DFT results

HF adsorbed on the α-cristobalite SiO2 (101) surface (4.9 single silanols nm⁻²), non-dissociative adsorption, θ = 0.61 nm⁻² | r²SCAN+rVV10 | substrate deformation energy E_def,sub: 0.22 eV | E(adsorbate in adsorbed geometry) − E(relaxed free adsorbate): 0.07 eV | interaction energy between the deformed adsorbate and the deformed surface: -1.01 eV | nonlocal correlation contribution to the adsorption energy (dispersion): -0.06 eV | change in vibrational zero-point energy (ZPE) due to adsorption: 0.08 eV | largest harmonic wavenumber of the adsorbed species: 3019 cm⁻¹
one Pd atom on substrate-free monolayer 1H-MoTe2 with an isolated O_Te point defect in the top Te sublayer | r²SCAN+rVV10 (remark: not checked against measurements) | penetration barrier from above, relative to the landing site: 1.29 eV | out-of-plane diffusion barrier across the sheet from the bottom side, from the landing site: 1.49 eV
hydrogen-terminated (100) surface of Si0.5Ge0.5 (2×1 reconstruction, one H per dimer atom), reaction Si-H* + Hf(NMe2)4 → Si-Hf(NMe2)3* + HNMe2 (ligand exchange on a hydrogen-ended surface), cell cross-section 1.22 nm² parallel to the surface | transition-state theory on rev-vdW-DF2//r²SCAN+rVV10 (remark: not checked against measurements; a lower path may exist; one random arrangement of the alloy) | lg(k/s⁻¹), adsorbed state → TS, at 100 °C: 6.5 | lg(k/s⁻¹), adsorbed state → TS, at 200 °C: 7.9 | lg(k/s⁻¹), adsorbed state → TS, at 300 °C: 8.8 | lg(k/s⁻¹), adsorbed state → TS, at 400 °C: 9.4
amorphous GaZnO_x (Ga/Zn = 1/1), O atom (neighbours Ga at 1.92 Å (which has 4 O), Ga at 1.96 Å (3 O), Zn at 1.97 Å (4 O), Zn at 2.07 Å (4 O); 3.31 Å from the defect) at an O vacancy (charge +1; the missing O was bonded to 2 Ga and 1 Zn; nearest metals Ga at 1.9 Å, Zn at 1.9 Å, Ga at 2.5 Å, Zn at 3.0 Å and Ga at 3.4 Å) | r2SCAN (remark: a learned potential made the glass; this form is never the stable one in HSE06) | site-projected s spin magnetisation (PAW sphere): 0.006 electrons | p-orbital spin population in the atom's PAW sphere: 0.052 electrons
gas-phase protolysis Ir(EtCp)(chd) + CH3OH → Ir(CH3O)(chd) + EtCpH, EtCpH: 1-ethylcyclopentadiene, chd: 1,3-cyclohexadiene | ωB97X-D3(BJ) | R_Ir–C (reacting bond in reactant 1): 2.19 Å | Mayer bond index for the Ir-C bond that reacts in the first reactant: 2.12 | first reactant's Hirshfeld charge on iridium: 0.15 e | H–O bond length (reacting bond, second reactant): 0.96 Å | Mayer bond index for the H-O bond that reacts in the second reactant: 0.98
bare Mo(110) slab, C atom (in CH3; bonded to 3 H, and to 3 Mo of the surface) of the adsorbed product of the step SiMe3* → SiMe2* + Me* (earlier: SiMe3(NMe2) dissociates at its bond to NMe2), adsorbate coverage of 0.89 per nm² | PBEsol ΔSCF on r²SCAN+rVV10 geometries (remark: not checked against measurements; the product may have lower forms) | C 1s core-electron binding energy shift (ΔCEBE) from C with 3 H and one Si as bonded neighbours in an isolated DMATMS molecule, adsorbate-free work function added: -0.64 eV
tetragonal (P42/nmc) phase of HfO2 doped with Ba on 3.12% of cation sites, with 1.56% of the O sites vacant for charge compensation, epitaxial constraint: polar phase (111), biaxial strain +2%, orientation of lowest energy for this phase, 1 SQS, Hf31BaO63 | r²SCAN+rVV10 (remark: the tetragonal cell is distorted, and is tetragonal only on average) | volume per cation site: 33.80 Å^3 | average in-plane normal stress, (σ_1 + σ_2)/2, tension positive: 5.1 GPa
amorphous Al2O3 with 7.2 OH per nm², inhibitor layer of 1-octanethiol (bound by OctSH + OH* → C8H17S* + H2O), 1.11 nm² cell | ωB97M-V//r²SCAN+rVV10 (remark: r2SCAN+rVV10 missed its lab check on layers' densities and losses; one patch of a glass that a learned potential made; the full layer is unfavourable at 200 °C and 100 Pa; the slab has a lower form) | coverage-dependent reaction energy per added molecule (3.6 to 4.5 molecules per nm²): 0.13 eV | coverage-dependent reaction energy per added molecule (4.5 to 5.4 molecules per nm²): 0.27 eV
m-ZrO2, V(Zr)-mediated Ta(Zr) diffusion, path: the lowest for long-range travel along one line, charge -3 | HSE06 (remark: a rival form or path lies close; not checked against measurements) | pressure derivative of the migration barrier, dE_m/dP: -0.4 Å^3 | ∂E_m/∂ε_biax in the (001) plane, tensile strain positive: -46 meV/% | strain derivative of the migration barrier for uniaxial stress along [100] (tensile strain positive): -11 meV/%
amorphous InGaZnO4 (cooled at 270 K/ps), O atom (of a hydroxyl; neighbours Ga at 2.06 Å (which has 5 O), Zn at 2.14 Å (5 O), In at 2.17 Å (6 O); H at 0.964 Å; 0.96 Å from the defect) at interstitial H (charge +1; as a hydroxyl; nearest metals Ga at 2.3 Å, In at 2.5 Å, Ga at 2.5 Å, Zn at 2.6 Å and Ga at 2.7 Å) | r²SCAN ΔSCF (remark: a learned potential made the glass; without the cell's charged background, about 0.2 eV higher per unit of positive charge) | core-electron binding energy shift ΔCEBE of O 1s from the O mean in the defect-free film: 1.99 eV
HCHO on Al/Ni-terminated NiAl(110) | RPBE//rev-vdW-DF2 (remark: the same calculation in rev-vdW-DF2 missed its lab check) | E_ads (negative if bound): -0.43 eV | formation energy taking CH4(g), H2O(g) and H2(g) as reference states: 1.94 eV
SiH4 adsorbate on a clean ZrN(100) substrate, non-dissociative adsorption, θ = 0.73 nm⁻² | r²SCAN+rVV10 (remark: the program warned about an electronic state) | substrate deformation energy E_def,sub: 0.30 eV | E(adsorbate in adsorbed geometry) − E(relaxed free adsorbate): 4.58 eV | interaction energy between the deformed adsorbate and the deformed surface: -6.13 eV | nonlocal correlation contribution to the adsorption energy (dispersion): -0.26 eV | change in vibrational zero-point energy (ZPE) due to adsorption: 0.02 eV | largest harmonic wavenumber of the adsorbed species: 1710 cm⁻¹